Calculated properties

Formula & Case & Method & Result \\
\hline
second intermediate in the aqueous cleavage of the Si-Si bond of Si(SiH3)F2-SiH3 (a cluster model of silicon) by HF2⁻ & 3 further explicit waters, etchant at 1 mol/L, associative path; at this point: adduct & B3LYP-D4/C-PCM & interatomic distance r(Si-Si) for the bond to the departing group 2.418 angstrom \\
first transition state in the aqueous cleavage of the Si-Si bond of SiF-Si across the dimer of a nine-atom cage cut from Si(100) and capped with H (a cluster model of silicon) by HF2⁻ & 3 further explicit waters, etchant at 1 mol/L, associative path; at this point: Si-F forms & B3LYP-D4/C-PCM & interatomic distance r(Si-Si) for the bond to the departing group 2.364 angstrom; magnitude of the imaginary vibrational frequency 93 cm-1; Si-F distance (forming bond) 2.280 angstrom; ∠(incoming group···central atom–leaving group) 78 ° \\